Computed values

| Compound | Symmetry | System | Theory | Result |
|---|---|---|---|---|
| Mo1 Si8 Ti1 Zr2 | Amm2 | sheared by +2.4% between the [100] and [001] axes | r2SCAN | average nearest-neighbor distance ⟨d_NN⟩ 2.513 Å; min. Si–1NN distance 2.360 Å; maximum distance from Si to its first-shell neighbors 3.174 Å |
| Cr1 Mo5 N6 | C2/m | - | SevenNet-0 (machine-learned potential) | E_form -0.47 eV atom⁻¹ |
| Al1 As2 B5 P4 | Cm | - | GFN1-xTB (tight binding) | volume 13.7 Å^3/atom |
| ordered Na0.5Li0.5Cl | P4/mmm | under biaxial strain of -4.5% in the (001) plane | GW (G0W0 from PBE) | theoretical lowest direct bandgap 8.464 eV |
| As1 B1 P1 Tl1 | R3m | - | BLYP | DOS(E_F) 0.138 states/eV per atom |
| Se1 Te1 W1 | - | 2D sheet, -1.2% equibiaxial in-plane strain | Stillinger-Weber (force field) | E_strain 3.852 meV atom⁻¹; average in-plane stress σ_2D (+ tensile, − compressive) -1.579 N/m |
| Mg1 Mn1 O2 | I4_1/amd | - | PBE+U | E_form -2.51 eV atom⁻¹ |
| S1 Te1 W1 | P6_3mc | - | PBE+D3(BJ) | volume 20.4 Å^3/atom |
| Cu2 In1 O4 Sc1 | P-3m1 | - | PBE | volume 13.7 Å^3/atom |
| Au1 Sn1 | P6_3/mmc | in the PtSn lattice | PBEsol | density of states within about 0.2 eV of the Fermi energy 0.306 states/eV per atom; mean magnitude of the group velocity on the Fermi surface 11.03 10⁵ m/s; orientationally averaged unscreened plasma frequency 7.626 eV; ħω_p,ab 7.825 eV; free-carrier plasma energy in the c direction 7.210 eV; ρ × λ (directional average) 10.39 10⁻¹⁶ Ω m² |
| ordered Zr0.5Ti0.5Ge | Pmmn | - | r2SCAN | density of states within about 0.2 eV of the Fermi energy 0.356 states/eV per atom |
| ordered Sc0.5In0.5N | P-3m1 | - | WC | theoretical lowest direct bandgap 1.089 eV |